Calculated properties

PBE0-D3(BJ)//ωB97X-D3(BJ) gives the gas-phase dissociation Sn(tBu)(NMe2)3 → Sn(NMe2)3 + tBu (remark: not checked against measurements) a 0 K bond dissociation energy of 2.01 eV. r2SCAN-D4//ωB97X-D3(BJ) gives the gas-phase dissociation Ag(dmae) → Ag + dmae (dmae: 2-dimethylaminoethoxo) (remark: not checked against measurements) a 0 K bond dissociation energy of 1.90 eV. PBE0-D3(BJ)//ωB97X-D3(BJ) gives the gas-phase dimer dissociation [CuF]2 → 2 CuF (remark: not checked against measurements) a 0 K bond dissociation energy of 1.86 eV. B2GP-PLYP-D3(BJ)//ωB97X-D3(BJ) predicts that the gas-phase dissociation CuCl(CO) → Cu(CO) + Cl (remark: not checked against measurements) has a 0 K bond dissociation energy of 5.11 eV. B2GP-PLYP-D3(BJ)//ωB97X-D3(BJ) predicts that BF(NH3) → B(NH3) + F (gas phase) (remark: not checked against measurements) has a 0 K bond dissociation energy of 7.24 eV. PBE0-D3(BJ)//ωB97X-D3(BJ) gives the gas-phase dissociation AsMe2Ph → AsMe2 + Ph (remark: not checked against measurements) a 0 K bond dissociation energy of 3.13 eV. CCSD(T)//ωB97X-D3(BJ) gives the gas-phase dissociation SnMe2(NH2)2 → SnMe2(NH2) + NH2 (remark: not checked against measurements) a 0 K bond dissociation energy of 3.28 eV. CCSD(T)//ωB97X-D3(BJ) gives the gas-phase dissociation Si(SiMe3)F2 → SiF2 + SiMe3 (remark: not checked against measurements) a 0 K bond dissociation energy of 1.35 eV. PBE0-D3(BJ)//ωB97X-D3(BJ) gives the gas-phase dissociation Mo(dmae) → Mo + dmae (dmae: 2-dimethylaminoethoxo) (remark: not checked against measurements) a 0 K bond dissociation energy of 3.07 eV. B2GP-PLYP-D3(BJ)//ωB97X-D3(BJ) predicts that cleavage of the CHF2–CN bond in gas-phase CHF2CN (parent molecule: difluoroacetonitrile) (remark: not checked against measurements) has a 0 K bond dissociation energy of 4.90 eV. r2SCAN-D4//ωB97X-D3(BJ) predicts that the gas-phase dissociation c-C4H6F2 → C4H6F (SMILES F[C]1CCC1) + F (parent molecule: 1,1-difluorocyclobutane) (remark: not checked against measurements) has a 0 K bond dissociation energy of 5.07 eV. B2GP-PLYP-D3(BJ)//ωB97X-D3(BJ) predicts that the gas-phase dissociation ZnMe(tBu) → Zn(tBu) + CH3 (remark: not checked against measurements) has a 0 K bond dissociation energy of 2.87 eV. ωB97M-V//ωB97X-D3(BJ) predicts that the gas-phase dissociation GeMe3Cl → GeMe2Cl + CH3 (remark: not checked against measurements) has a 0 K bond dissociation energy of 3.41 eV. B2GP-PLYP-D3(BJ)//ωB97X-D3(BJ) gives the gas-phase dissociation GeHMeCl2 → GeMeCl2 + H (remark: not checked against measurements) a 0 K bond dissociation energy of 3.35 eV. PBE0-D3(BJ)//ωB97X-D3(BJ) predicts that the gas-phase dissociation SiMe3(NiPr2) → SiMe2(NiPr2) + CH3 (remark: not checked against measurements) has a 0 K bond dissociation energy of 3.69 eV. ωB97M-V//ωB97X-D3(BJ) gives the gas-phase dissociation TiPhCl3 → TiPhCl2 + Cl (remark: not checked against measurements) a 0 K bond dissociation energy of 3.97 eV.